DFT results

* tetragonal Ga₂AlPSb₂ (I4̄m2), neutral Al vacancy (V_Al), 30-atom cell: LDA theoretical E_gap (HOMO-LUMO) 0.000 eV
* rhombohedral MgCd₆S₃Te₄ (R3m), neutral Te vacancy (V_Te) (site 3 of 4), 42-atom cell: optB88-vdW theoretical E_gap (HOMO-LUMO) 0.049 eV
* Pb3CdTe4 (Cmmm): optB88-vdW theoretical E_gap (HOMO-LUMO) 0.000 eV
* Sn2BiSb3Te8 (R3m), Si substituting for Sb (site 1 of 3), 8.33% Si: LDA theoretical E_gap (HOMO-LUMO) 0.000 eV
* orthorhombic Sc₂S₃ (Fddd), Sb-on-S substitution (Sb_S) (site 2 of 2), 1 in 24: PBEsol theoretical E_gap (HOMO-LUMO) 0.000 eV
* tetragonal Ti₂Fe₂Rh₂GaAl (P4̄m2), Ta-on-Ti substitution (Ta_Ti) (site 2 of 2), 1 in 8: vdW-DF3-opt1 theoretical E_gap (HOMO-LUMO) 0.000 eV
* monoclinic In₆AlAs₂Sb₅ (Cm), neutral In vacancy (V_In) (site 3 of 6), 42-atom cell: r²SCAN+D4 theoretical E_gap (HOMO-LUMO) 0.000 eV
* monoclinic CaAl₂O₄ (P2₁/m), H-on-O substitution (H_O) (site 3 of 4), 6.25% H: GW (G0W0 from HSE06) (remark: doubtful) theoretical E_gap (HOMO-LUMO) 2.435 eV
* monoclinic Ga₈P₂As₃Sb₃ (Pm), neutral Ga vacancy (V_Ga) (site 4 of 8), 32-atom cell: SOGGA11 theoretical E_gap (HOMO-LUMO) 0.000 eV
* 1T-SnSe₂ (P3̄m1), Hf-on-Sn substitution (Hf_Sn), 11.1% Hf: rVV10 theoretical E_gap (HOMO-LUMO) 0.076 eV
* orthorhombic In₄PAs₃ (P222₁), Sn-on-As substitution (Sn_As) (site 3 of 3), 1 in 12: r²SCAN+D3(BJ) theoretical E_gap (HOMO-LUMO) 0.000 eV
* tetragonal CdIn₂SnAs₄ (I4̄2m), Pb-on-Sn substitution (Pb_Sn), 1 in 4: r²SCANh (remark: doubtful: the run may have ended in a false, metastable or unconverged electronic or spin state) theoretical E_gap (HOMO-LUMO) 0.042 eV